Formula	Symmetry	Case	Theory	Result
SnGeO4	Cmmm	+1.5% shear strain between [010] and [001]	GW (G0W0 from PBE)	calculated bandgap 2.09 eV
rubidium nickel fluoride (RbNi2F5)	#74	-	DFT (r2SCAN)	maximum site-projected spin moment 1.780 μ_B